DFT results

TiCo2Pt (P4/mmm)
functional: LDA
magnetic moment per atom: 0.00 Bohr magnetons per atom

Co2 Os3 Ru3 Sc4 (R-3m, No. 166), 2/2 superlattice
functional: r2SCAN
magnetic moment per atom: 0.17 Bohr magnetons per atom